DFT results

Calculations on a pair made of N on a lattice site and an interstitial O atom in diamond cubic elemental silicon (charge 0, spin 1/2, about C1 symmetry, nucleus: Si with 4 Si at 2.35 to 2.36 Å, 3.74 Å from the atom with the most spin) with HSE06 hybrid DFT (remark: the isotropic part lacks core polarization) yield an eigenvalue of A(²⁹Si) closest to zero of -29.3 MHz, an intermediate-magnitude principal value of the ²⁹Si hyperfine tensor of -30.8 MHz and a ²⁹Si principal hyperfine coupling constant of largest magnitude of -42.3 MHz.
Calculations on As at the Si position in quartz (silicon(IV) oxide) [No. 154] (charge 0, spin 1/2, about C2 symmetry, nucleus: Si with 4 O at 1.61 to 1.62 Å, 3.09 Å from the atom with the most spin, mean of 2 alike) with HSE06 hybrid DFT (remark: this charge is never the stable one; the isotropic part lacks core polarization) yield an eigenvalue of A(²⁹Si) closest to zero of 1.26 MHz, an intermediate-magnitude principal value of the ²⁹Si hyperfine tensor of 5.60 MHz and a ²⁹Si principal hyperfine coupling constant of largest magnitude of 6.09 MHz.
With HSE06 hybrid DFT, we obtain for Ni at the Si position in 4H-carborundum [No. 186] (4H polytype, charge +1, spin 1/2, on the hexagonal site of Si, about Cs symmetry, nucleus: Si with 4 C at 1.87 to 1.90 Å, 3.13 Å from the atom with the most spin) (remark: the isotropic part lacks core polarization) an eigenvalue of A(²⁹Si) closest to zero of -13.1 MHz, an intermediate-magnitude principal value of the ²⁹Si hyperfine tensor of -13.4 MHz and a ²⁹Si principal hyperfine coupling constant of largest magnitude of -19.0 MHz.
With HSE06 hybrid DFT, we obtain for an interstitial Ta atom in β-trisilicon tetranitride (charge 0, spin 1/2, about S6 symmetry, nucleus: Si with 4 N at 1.74 to 1.76 Å, 2.76 Å from the atom with the most spin, mean of 6 alike) (remark: the isotropic part lacks core polarization) an eigenvalue of A(²⁹Si) closest to zero of 2.63 MHz, an intermediate-magnitude principal value of the ²⁹Si hyperfine tensor of 3.62 MHz and a ²⁹Si principal hyperfine coupling constant of largest magnitude of 4.64 MHz.
Calculations on a Ge vacancy in zinc-blende SiGe (an ordered alloy, charge -1, spin 1/2, about Cs symmetry, nucleus: Si with 4 Ge at 2.40 to 2.43 Å, 4.14 Å from the atom with the most spin) with HSE06 hybrid DFT (remark: a lower, rearranged state exists; the state is in doubt; the ground state is unsure; the isotropic part lacks core polarization) yield an eigenvalue of A(²⁹Si) closest to zero of -21.3 MHz, an intermediate-magnitude principal value of the ²⁹Si hyperfine tensor of -22.1 MHz and a ²⁹Si principal hyperfine coupling constant of largest magnitude of -36.2 MHz.